Simulation summary

C at the asymmetric 52.2° grain boundary (3 -4 0)/(2 -11 10) (Σ75) in CsCl-type RuAl, lowest arrangement found, 3.0 solute atoms per nm² by PBEsol (remark: not checked against measurements; the solute changed the boundary's structure) -> average ΔE_seg per solute relative to the lowest-energy bulk site in RuAl (negative values favor segregation) -1.33 eV